Simulation summary

| compound | space group | system | theory | work function [eV] |
|---|---|---|---|---|
| Ni2GeSi | Pmc21 | (010) surface, 11.5 Å film | LDA | 4.47 |
| tetragonal NbFeZn2 | P4/mmm | (110) face, 7.7 Å film | BLYP | 3.84 |